Simulation summary

SnSc₃C₂ (space group P6₃/mmc, #194) by r2SCAN+D3(BJ) -> formation energy -0.73 eV per atom
pyrite-type PbO₂, +1.5% [001] uniaxial strain by DFT (r2SCAN) -> energy relative to the unstrained cell 1.188 meV/atom, uniaxial stress, positive in tension 2.119 GPa